Calculated properties

At the r²SCAN+rVV10 level, perovskite SrTiO₃ with 1 Mg substituting for Ti and 1 O vacancy per 4 formula units (configuration: lowest-energy found, stress: none, space group: Pm, axes: pseudocubic (a ≤ b ≤ c)) (remark: not checked against measurements) shows a cell length a of 3.900 Å, a length of lattice vector b of 3.914 Å, a unit-cell dimension c of 3.938 Å, a volume per formula unit of 60.11 Å³, an avg. ∠M–X–M (X = anion linking MX₆ octahedra) of 169.7 deg and a largest absolute difference between a cell angle and 90° of 0.2 deg.

At the HSE06 level, polar o-ZrO₂ co-doped on the cation sublattice with Mg (3.12%) and Nb (6.25%) (relaxed lattice parameters and positions (zero stress), one Zr₂₉Nb₂MgO₆₄ SQS, no configurational averaging) (remark: not checked against measurements) shows an a-axis lattice parameter of 5.263 Å, a unit-cell dimension along the b axis of 5.040 Å and a cell length c of 5.072 Å.

According to r²SCAN+rVV10, rutile TiO2 with 1 Sn for Ti in 8 formula units ((110) film clamped to the lattice of RuO2, space group C2/m, the ideal rutile cell's axes a ≤ b) (remark: not checked against measurements) has a cell length a of 4.516 Å, a length of lattice vector b of 4.516 Å, a unit-cell dimension c of 3.106 Å, a volume per formula unit of 31.67 Å³ and a largest absolute difference between a cell angle and 90° of 1.1 deg.

At the r2SCAN level, BaAg₂Ge₂ (No. 139) shows an a-axis length of 4.632 Å and a cell length c of 10.717 Å. Experiment gives BaAg2Ge2 (I4/mmm) a = 4.58, c = 10.69 Å (ThCr2Si2 type).

According to r²SCAN+rVV10, wurtzite GaN co-doped with Li (12.5% of cation sites) and Ta (12.5% of cation sites) (relaxed lattice parameters and positions (zero stress), one Ga₃₆Li₆Ta₆N₄₈ SQS, no configurational averaging) (remark: not checked against measurements) has an a-axis lattice parameter of 3.248 Å and a cell length c of 5.086 Å.

According to r²SCAN+rVV10, polar o-HfO₂ co-doped on the cation sublattice with Lu (12.5%) and Nb (12.5%) (relaxed lattice parameters and positions (zero stress), one Hf₂₄Lu₄Nb₄O₆₄ SQS, no configurational averaging) (remark: not checked against measurements) has an a-axis lattice parameter of 5.239 Å, a unit-cell dimension along the b axis of 5.024 Å and a cell length c of 5.055 Å.

According to r²SCAN+rVV10, Be-doped wurtzite ZnO with Be on 8.33% of cation sites ((0001) film, biaxial strain ε = -2%, one quasi-random cation arrangement in a Zn₄₄Be₄O₄₈ cell) (remark: not checked against measurements) has an a-axis lattice parameter of 3.115 Å and a cell length c of 5.223 Å.

At the PBEsol level, zinc blende Al0.75Sc0.25N with Hf on 6.25% of the cation sites and compensating vacancies on 2.08% of the cation sites (stress-free, one quasi-random Al32Sc12Hf3N48 cell) (remark: not checked against measurements) shows an a-axis lattice parameter of 4.536 Å.

According to PBEsol, wurtzite Al0.75Sc0.25N with Zn on 18.8% of the cation sites and compensating vacancies on 6.25% of the N sites (stress-free, one quasi-random Al27Sc12Zn9N45 cell) (remark: not checked against measurements) has an a-axis lattice parameter of 3.275 Å and a cell length c of 5.049 Å.

According to PBEsol, Ba-doped polar orthorhombic Hf₀.₅Zr₀.₅O₂ (Pca2₁) with Ba on 3.12% of cation sites and charge-compensating vacancies on 1.56% of O sites ((111) film, biaxial strain ε = +3%, one quasi-random cation arrangement in a Zr₁₆Hf₁₅BaO₆₃ cell) (remark: not checked against measurements) has an a-axis lattice parameter of 5.330 Å, a unit-cell dimension along the b axis of 5.105 Å and a cell length c of 5.130 Å.

At the r²SCAN+rVV10 level, Pca2₁ Hf₀.₅Zr₀.₅O₂ with 12.5% Ti on the cation sites (relaxed lattice parameters and positions (zero stress), one Hf₁₄Zr₁₄Ti₄O₆₄ SQS, no configurational averaging) (remark: not checked against measurements) shows an a-axis lattice parameter of 5.236 Å, a unit-cell dimension along the b axis of 4.996 Å and a cell length c of 5.036 Å.

According to LDA, Zn-Si codoped zincblende AlN with 8.33% and 8.33% of the cations replaced, respectively (relaxed lattice parameters and positions (zero stress), one Al₄₀Zn₄Si₄N₄₈ SQS, no configurational averaging) (remark: not checked against measurements) has an a-axis lattice parameter of 4.339 Å.